Compound & Symmetry & System & Method & Remark & Result \\
\hline
HfZrZn2Ga4 & I4/mmm & +1% biaxial strain in the (110) plane & vdW-DF-cx & - & density of states within about 0.2 eV of the Fermi energy 0.267 states/eV per atom \\
cubic NbCoCu₄ & F4̄3m, no. 216 & (001) biaxial strain, ε = -1.5% & r²SCAN+rVV10 & - & elastic strain energy 6.213 meV/atom; half-trace of the in-plane stress tensor (compression negative) -5.607 GPa \\
monoclinic Si₅C & P2/m, no. 10 & - & GFN1-xTB (tight binding) & - & atomic volume 17.9 Å³/atom \\
monoclinic ZrTiSe₃Te & Cm, no. 8 & at 3 GPa & DFT (LDA) & - & density of states within about 0.2 eV of the Fermi energy 0.247 states/eV per atom \\
monoclinic C₆H₉N₃S₂ & P2₁, no. 4 & (001) biaxial strain, ε = -1.2% & r²SCAN+D3(BJ)-ATM & - & effective mass of electrons 2.65 m₀ \\
tetragonal Rb₂GeClBr₅ & I4mm, no. 107 & - & DFT-PBEsol & doubtful & hole effective mass (harmonic mean over directions) 1.018 m₀ \\
tetragonal GaAl₄As₅ & I4̄m2, no. 119 & under uniaxial strain of +2% in the [110] direction, other dimensions fixed & vdW-DF & - & effective mass of electrons 0.14 m₀ \\
Pb2CdZnSe4 & Pmmm & - & DFT-HSE06 & doubtful: it includes the strain energy of another functional's geometry & formation enthalpy -0.48 eV atom⁻¹ \\
NbNO2F6 & C2/m & at 1.5 GPa & DD-RSH-CAM & - & calculated bandgap 9.99 eV \\
hexagonal NpN (neptunium nitride) & P6₃mc, no. 186 & - & PET-OMat-S (machine-learned potential) & - & Debye temperature ΘD from the average sound velocity 251.9 K \\
trigonal TiMoReS₆ & P3m1, no. 156 & at 2 GPa & DFT-HSE06 & - & density of states within about 0.2 eV of the Fermi energy 0.207 states/eV per atom; DOS spin polarization near EF 75.69 %; highest spin magnetic moment among all atomic sites 0.645 μB \\
MgNiGa & I4mm & - & RPA@r²SCAN & doubtful: it includes the strain energy of another functional's geometry & formation enthalpy -0.27 eV atom⁻¹ \\
MnAl2Ge & Cmcm & no spin & DFT (LDA) & - & atomic volume 14.1 Å³/atom \\
orthorhombic CBr₂Se₄ & Pna2₁, no. 33 & at 1.5 GPa & DFT (LDA) & - & calculated bandgap 1.03 eV \\
Ga2Al2B3As7 & R3m & - & DFT-HSE06 & - & calculated bandgap 0.95 eV \\
hexagonal Zr₂InN & P6₃/mmc, no. 194 & -1% uniaxial strain parallel to [0001] & DFT-HSE06 & - & atomic volume 17.2 Å³/atom \\
orthorhombic Ag₂Cu₄Ir & Imm2, no. 44 & - & DFT-r2SCAN & - & density of states within about 0.2 eV of the Fermi energy 0.527 states/eV per atom \\
tetragonal Ti₈In & I4/mmm, no. 139 & - & DFT-r2SCAN & - & atomic volume 17.7 Å³/atom \\
orthorhombic PtCoNiSi₆ & Imm2, no. 44 & - & DFT-PBEsol & - & atomic volume 13.7 Å³/atom \\
Pb2Hg3Te5 & I-4m2 & - & DFT-HSE06 & - & calculated lowest direct band-gap energy E_dir 1.096 eV \\
cubic CsLiLaRuO₆ & F4̄3m, no. 216 & - & DFT-r2SCAN & - & density of states within about 0.2 eV of the Fermi energy 0.542 states/eV per atom \\
Ga5Al2P4Sb3 & R3m & +2.4% biaxial strain in the (10-10) plane & DFT-r2SCAN & - & calculated bandgap 0.00 eV \\
rhombohedral Cs₃Rb₂CuBiSb & R3m, no. 160 & at 6 GPa & DFT-r2SCAN & - & effective mass of electrons 0.43 m₀ \\
rhombohedral Mg₂Hg₂SSe₃ & R3m, no. 160 & -0.75% uniaxial strain parallel to [11̄00] & DFT (LDA) & doubtful: the gap is so narrow that the bands may be crossed or inverted & calculated lowest direct band-gap energy E_dir 0.068 eV \\